Calculated properties

PBEsol run on Ba₁₁Sr₄PdO₁₆(112) surface (space group No. 139) (remark: perhaps lowered by a distortion) finished: surface formation energy = 0.55 J/m^2
r²SCAN run on NaBaBO₃(101) surface (space group No. 12) finished: surface formation energy = 0.67 J/m^2
r2SCAN+rVV10 run on half-Heusler LiInGe (space group F-43m), (110) surface finished: surface formation energy = 0.83 J/m^2
PBEsol run on TaMn(110) surface (space group No. 221), spin-paired calculation finished: surface formation energy = 3.23 J/m^2
r²SCAN run on Cd₂SnS₄(101) surface (space group No. 121) finished: surface formation energy = 0.33 J/m^2
r²SCAN run on Zr₂Ni₃Si₄(131) surface (space group No. 64), spin-paired calculation finished: surface formation energy = 2.00 J/m^2
r²SCAN run on CaYMg₆(010) surface (space group No. 38) finished: surface formation energy = 0.83 J/m^2
r²SCAN run on Cu₂ScO₄(111) surface (space group No. 15) finished: surface formation energy = 1.19 J/m^2
r²SCAN run on TaSb₃O₇(110) surface (space group No. 20) (remark: perhaps lowered by a distortion) finished: surface formation energy = 0.05 J/m^2
r2SCAN+rVV10 run on Ti6ON2 (space group P42/mnm), (101) surface finished: surface formation energy = 2.79 J/m^2
r²SCAN run on TaMnPt₂(001) surface (space group No. 123) finished: surface formation energy = 2.03 J/m^2
r²SCAN run on HfZrN(120) surface (space group No. 31) finished: surface formation energy = 2.48 J/m^2
r²SCAN run on Sc₁₆Co₂₄Ir₇As(110) surface (space group No. 12) finished: surface formation energy = 2.09 J/m^2
r²SCAN run on Ta₂CrRe(111) surface (space group No. 225) finished: surface formation energy = 2.90 J/m^2
r²SCAN run on TaFeSi2 (space group Immm), (011) surface finished: surface formation energy = 2.31 J/m^2
r²SCAN run on Cu2TiAl (space group Fm-3m), (110) surface finished: surface formation energy = 1.96 J/m^2